DFT results

r²SCAN+rVV10 predicts that Bi4La3Sr (space group P2/c) has an ωp of 2.33 eV, a square root of the mean-square Fermi velocity of 3.51 ×10⁵ m/s, a figure of merit ρ0λ of 35.3 ×10⁻¹⁶ Ω m², a ħω_p,min of 2.18 eV, a maximum plasma energy ħω_p of 2.45 eV and a ρλ along the most favorable axis of 32.4 ×10⁻¹⁶ Ω m².